Calculated properties

Q: What does r²SCAN give for Ho₂C₂Te [C2/m] (temperature: 300, grain: 20)?
A: The share of the heat-carrying phonons' scattering that is by four-phonon collisions at 300 K by the Boltzmann equation in r2SCAN is 13.9 % and the free path beyond which half of the heat is carried at 300 K by the Boltzmann equation in r2SCAN is 22.2 nm.

Task: estimate the PBEsol result for ScTiO [P4/nmm].
Answer: volume 13 Å³/atom

Task: estimate the r²SCAN result for Y₈Ge₅As [I4̄].
Answer: net moment 0.0 μB/atom

Task: estimate the HSE06 result for Sc₃GeN₂ [C2/m].
Answer: computed band gap 0.0 eV

Q: What does HSE06+D3 give for chalcopyrite CuGaS₂?
A: The energy of formation is -0.7 eV/atom.

Q: What does r²SCAN give for Na₃Ba₂Si₂ [C2/m]?
A: The density is 2.58 g/cm³, the energy above competing phases is 138 meV/atom, the cohesive energy is 2.54 eV/atom and the states at Fermi level is 0.52 per eV per atom.

Q: What does r2SCAN+rVV10 give for the (111) surface plane of Sr₂AuSb [Fm3̄m]?
A: The surface energy is 0.7 J/m2.

Q: What does strained cells' stresses (r2SCAN+U) give for Sr₂Ti₃O₈ [C2/m]?
A: The longitudinal modulus, as AMSET was given it is 193 GPa.

Task: estimate the r²SCAN result for the (201̄) surface plane of Sc₆InS₃ [P2₁/m].
Answer: work function 3.6 eV

Q: What does G₀W₀@r2SCAN give for Nb₃B₂ [P4/mbm]?
A: The lifetime of electrons at 2 eV by G0W0 is 17.0 fs, the inelastic mean free path of electrons at 2 eV by G0W0 is 8.9 nm, the inelastic mean free path of electrons at 5 eV by G0W0 is 0.9 nm, the lifetime of holes at 2 eV by G0W0 is 9.7 fs and the inelastic mean free path of holes at 2 eV by G0W0 is 2.6 nm.

Task: estimate the r2SCAN+rVV10 result for the (001) surface plane of In₂BiSb [I4̄2d].
Answer: surface energy 0.6 J/m2

Task: estimate the r²SCAN result for the (211) surface plane of NbSiO₄ [Pmmn].
Answer: work function 4.3 eV